Relaxed structures from a DFT study of the aqueous equilibrium [Te(C3H2O4)(OH)5]⁻ + C3H4O4 ⇌ [TeO(C3H3O4)2(OH)3]⁻ + H2O; ligand, in any protonation state: malonate

They can include metastable forms and fragments. Learned potentials proposed many of the starting structures.

A dissolved species (6 C, 9 H, 12 O and 1 Te atoms, charge -1, singlet), relaxed in B3LYP-D4 in a continuum of water:
28
pbc="F F F"
Te 1.856 1.606 0.921
O -1.006 1.376 -0.896
C -1.167 1.293 0.321
O -0.252 1.539 1.221
C -2.491 0.881 0.94
C -3.553 0.56 -0.095
O -4.48 1.314 -0.339
O -3.454 -0.597 -0.734
H -2.303 0.006 1.581
H -2.845 1.7 1.581
O 1.312 -0.406 0.394
C 1.96 -1.225 -0.385
O 3.126 -1.094 -0.747
C 1.11 -2.424 -0.801
C -0.303 -1.988 -1.104
O -1.221 -2.04 -0.298
O -0.438 -1.506 -2.331
H 1.571 -2.903 -1.674
H 1.091 -3.126 0.044
O 3.741 1.207 0.579
O 1.898 0.818 2.735
O 1.587 1.978 -0.994
O 2.042 3.322 1.54
H -2.641 -1.127 -0.504
H -1.351 -1.195 -2.484
H 3.779 0.373 0.045
H 1.804 -0.15 2.678
H 0.628 1.806 -1.194

A dissolved species (6 C, 7 H, 11 O and 1 Te atoms, charge -1, singlet), relaxed in B3LYP-D4 in a continuum of water:
25
pbc="F F F"
Te 0.696 0.909 -1.914
O -1.196 0.113 -1.62
C -2.062 0.314 -0.64
O -3.13 -0.275 -0.666
C -1.697 1.225 0.509
C -0.927 2.487 0.202
O 0.061 2.442 -0.676
O -1.165 3.535 0.781
H -1.06 0.625 1.185
H -2.609 1.486 1.057
O -0.9 -1.886 1.789
C 0.193 -1.828 2.316
O 0.378 -1.899 3.633
C 1.504 -1.693 1.572
C 1.274 -1.347 0.115
O 1.165 -0.055 -0.089
O 1.195 -2.208 -0.756
H 2.026 -2.66 1.637
H 2.123 -0.931 2.064
O 2.349 1.698 -2.04
O -0.211 1.765 -3.428
O 0.983 -0.716 -2.957
H -0.48 -2.022 4.083
H 1.076 -1.463 -2.305
H 0.414 2.384 -3.851

A dissolved species (6 C, 9 H, 12 O and 1 Te atoms, charge -1, singlet), relaxed in B3LYP-D4 in a continuum of water:
28
pbc="F F F"
Te -1.547 0.392 0.781
O -1.323 0.917 -1.187
C -1.17 0.306 -2.363
O -1.254 0.989 -3.369
C -0.886 -1.177 -2.422
C 0.535 -1.547 -2.039
O 0.884 -2.696 -1.839
O 1.347 -0.504 -1.973
H -1.048 -1.515 -3.456
H -1.566 -1.735 -1.766
O 0.331 1.213 0.897
C 1.155 1.123 1.944
O 0.778 1.13 3.106
C 2.579 0.926 1.494
C 2.642 -0.424 0.747
O 3.423 -0.533 -0.231
O 1.867 -1.336 1.159
H 3.244 0.896 2.369
H 2.889 1.741 0.826
O -0.736 -1.354 0.591
O -1.779 0.274 2.706
O -2.346 2.18 0.871
O -3.225 -0.522 0.44
H 2.223 -0.731 -1.557
H 0.245 -1.338 0.817
H -0.954 0.621 3.131
H -2.359 2.575 -0.022
H -3.948 0.126 0.345

A dissolved species (6 C, 5 H, 10 O and 1 Te atoms, charge -1, singlet), relaxed in B3LYP-D4 in a continuum of water:
22
pbc="F F F"
Te 0.368 -0.758 -0.072
O 1.866 0.381 -0.862
C 1.878 0.915 -2.083
O 2.845 1.563 -2.432
C 0.708 0.657 -3.009
C -0.687 0.819 -2.438
O -0.96 0.303 -1.248
O -1.569 1.384 -3.059
H 0.807 1.299 -3.89
H 0.792 -0.396 -3.337
O -1.336 -1.425 0.825
C -1.851 -1.086 2.006
O -2.89 -1.604 2.365
C -1.099 -0.108 2.879
C -0.474 1.096 2.211
O 0.176 0.943 1.062
O -0.512 2.202 2.717
H -1.76 0.233 3.682
H -0.269 -0.677 3.338
O 0.486 -2.214 -1.176
O 1.592 -1.306 1.355
H 1.888 -2.218 1.166

A dissolved species with 12 outer waters (6 C, 33 H, 24 O and 1 Te atoms, charge -1, singlet), relaxed in B3LYP-D4 in a continuum of water:
64
pbc="F F F"
Te 1.664 0.377 0.133
O -1.464 0.524 -1.186
C -1.378 -0.023 -0.087
O -0.336 0.045 0.694
C -2.49 -0.859 0.515
C -3.69 -0.995 -0.398
O -4.726 -0.373 -0.2
O -3.597 -1.809 -1.428
H -2.068 -1.848 0.748
H -2.8 -0.392 1.46
O 1.097 -1.361 -0.953
C 1.854 -2.213 -1.582
O 3.079 -2.156 -1.66
C 1.046 -3.341 -2.21
C -0.366 -2.891 -2.52
O -1.311 -3.11 -1.764
O -0.464 -2.233 -3.648
H 1.561 -3.683 -3.116
H 1.015 -4.161 -1.476
O 3.476 0.291 -0.558
O 2.101 -0.87 1.555
O 1.065 1.269 -1.534
O 1.817 1.949 1.109
H -2.707 -2.259 -1.546
H -1.424 -1.927 -3.9
H 3.58 -0.591 -1.002
H 1.343 -0.999 2.222
H 0.077 1.173 -1.587
O -5.884 0.659 -2.512
H -5.633 0.195 -1.683
H -6.329 -0.014 -3.049
O -0.67 1.268 3.9
H -0.785 1.901 3.146
H -1.339 1.506 4.559
O 0.267 -1.291 3.37
H -0.125 -0.413 3.581
H 0.795 -1.544 4.166
O 1.464 -0.015 -4.051
H 0.844 -0.763 -3.995
H 1.413 0.399 -3.166
O -2.744 -1.46 -4.453
H -2.67 -1.349 -5.414
H -2.952 -0.55 -4.091
O -3.243 0.928 -3.36
H -4.186 0.881 -3.076
H -2.721 0.824 -2.539
O 3.753 -0.122 4.669
H 4.31 0.263 5.361
H 3.169 0.622 4.357
O -0.608 3.006 1.788
H -1.233 2.803 1.075
H 0.262 2.656 1.466
O 1.928 -1.981 5.451
H 2.632 -1.311 5.254
H 1.596 -1.748 6.331
O 2.11 1.844 3.81
H 1.186 1.64 4.061
H 2.077 1.843 2.821
O 2.488 3.634 -2.234
H 2.941 3.795 -1.377
H 1.953 2.835 -2.053
O 3.625 3.804 0.339
H 3.382 4.608 0.82
H 2.98 3.116 0.648

A dissolved species with 12 outer waters (6 C, 33 H, 24 O and 1 Te atoms, charge -1, singlet), relaxed in B3LYP-D4 in a continuum of water:
64
pbc="F F F"
Te -0.56 1.097 0.648
O -0.008 1.583 -1.262
C -0.501 1.261 -2.45
O -0.645 2.141 -3.286
C -0.807 -0.192 -2.74
C 0.376 -1.125 -2.598
O 0.234 -2.332 -2.41
O 1.541 -0.552 -2.751
H -1.171 -0.278 -3.775
H -1.604 -0.541 -2.071
O 1.39 1.712 0.935
C 2.251 1.385 1.911
O 1.955 1.289 3.084
C 3.628 1.137 1.342
C 3.599 -0.088 0.418
O 4.425 -0.132 -0.53
O 2.75 -0.989 0.678
H 4.336 0.941 2.161
H 3.969 2.018 0.781
O 0.124 -0.691 0.383
O -0.973 0.871 2.522
O -1.123 2.94 0.832
O -2.258 0.45 -0.006
H 2.351 -1.19 -2.642
H 1.113 -0.739 0.516
H -0.634 -0.02 2.885
H -0.879 3.49 0.019
H -3.063 0.835 0.5
O -0.42 4.463 -1.261
H 0.559 4.346 -1.171
H -0.639 3.893 -2.022
O -2.726 -2.271 0.467
H -2.466 -1.338 0.296
H -2.653 -2.71 -0.416
O -0.517 -3.396 1.778
H -1.292 -3.022 1.298
H 0.216 -3.399 1.119
O 1.606 -3.421 -0.099
H 2.158 -2.64 0.121
H 1.177 -3.168 -0.939
O 2.239 3.854 -0.793
H 1.959 3.261 -0.072
H 2.609 3.218 -1.449
O -0.116 -1.37 3.544
H 0.841 -1.264 3.663
H -0.217 -2.125 2.901
O 3.27 1.812 -2.401
H 3.808 1.275 -1.787
H 2.52 1.226 -2.607
O -3.228 2.083 3.554
H -3.494 1.615 4.36
H -2.381 1.663 3.282
O -4.403 1.188 1.225
H -4.758 0.279 1.38
H -4.104 1.511 2.11
O 3.66 -1.909 -2.381
H 4.256 -1.834 -3.143
H 4.045 -1.313 -1.677
O -5.182 -1.461 1.422
H -5.291 -1.799 2.323
H -4.339 -1.863 1.095
O -2.262 -3.457 -1.963
H -2.858 -3.17 -2.671
H -1.394 -3.042 -2.178
